{"formula": "monolayer MoS2, with one top S in 16 missing", "case": "reaction TiCl4 → TiCl3* + Cl* (dissociative adsorption), periodic surface cell, 1.40 nm²", "xc": "r2SCAN+rVV10", "remark": "the saddle may be that of another motion", "R(Ti-S) in the transition-state geometry, new bond [Å]": 2.70, "R(Cl-Mo) in the transition-state geometry, new bond [Å]": 2.62, "R(Ti-Cl) in the transition-state geometry, bond broken [Å]": 2.43, "ν_i(TS), lower bound [cm-1]": 16}